AuIrTi (No. 12), (100) facet, 13.1 Å film / DFT-PBEsol / surface energy: 2.18 J/m²
Cu2SiSeTe2 (Cmc21), (010) surface, 3.5 Å film / MACE-MPA-0 (machine-learned potential) / surface energy: 0.20 J/m²